{"compound": "C on Ga's site with added H near the interface of Al2O3 on GaN(0001)", "system": "Ga-face GaN(0001)/Al2O3, interface no. 1, 1.3 Å on the GaN side", "method": "TASK", "remark": "one site in one model; a metastable level in HSE06; the passivant doesn't stay bonded at the defect; the same calculation in HSE06 missed its lab check", "(+1/0) charge transition level above the VBM of GaN [eV]": 0.66}
{"compound": "Se-for-N substitution at a dangling-bond N back-bonded to two Si, near the Si3N4/GaN interface on the polar faces", "system": "2.5 Å into amorphous Si3N4 from interface 2 (N face, (000-1), of GaN)", "method": "DFT (r2SCAN)", "remark": "one site in one model; the same calculation in HSE06 missed its lab check", "(+1/0) charge transition level above the VBM of GaN [eV]": 1.12}
{"compound": "H-decorated V_N near the interface between SiO2 and the polar GaN surfaces", "system": "Ga-face GaN(0001)/SiO2, interface no. 1, 1.3 Å on the GaN side", "method": "DFT (r2SCAN)", "remark": "one site in one model; one charge is only metastable; the passivant doesn't stay bonded at the defect; includes a wider rearrangement of the stack; the same calculation in HSE06 missed its lab check", "(-1/-2) charge transition level above the VBM of GaN [eV]": 2.67}
{"compound": "nitrogen vacancy with an added hydrogen atom near the interface of Al2SiO5 deposited on GaN(0001)", "system": "Ga-face GaN(0001)/Al2SiO5, interface no. 1, 1.5 Å on the GaN side", "method": "HISS", "remark": "one site in one model; one charge is only metastable; includes a wider rearrangement of the stack; its depth differs with its charge; the same calculation in HSE06 missed its lab check", "(-1/-2) charge transition level above the VBM of GaN [eV]": 4.25}
{"compound": "an N vacancy with added F near the interface of HfO2 on GaN(0001)", "system": "1.5 Å into the GaN from interface 1, the Ga face, (0001), of GaN against HfO2", "method": "HISS", "remark": "one site in one model; includes a wider rearrangement of the stack; its depth differs with its charge; the same calculation in HSE06 missed its lab check", "(+2/0) charge transition level above the VBM of GaN [eV]": 3.03}
{"compound": "Ga vacancy point defect near the junction of GaN(0001) and Al0.5Ga0.5N lattice-coherent with it in the plane", "system": "1.6 Å deep in GaN from interface 2, the N-polar (000-1) face of GaN in contact with Al0.5Ga0.5N, 4-fold N coordinated", "method": "DFT (r2SCAN)", "remark": "one site in one model; one charge is only metastable; the defect moves or rebonds away from this site; not converged with the cell's size; the same calculation in HSE06 missed its lab check", "(+4/+3) charge transition level above the VBM of GaN [eV]": -0.47}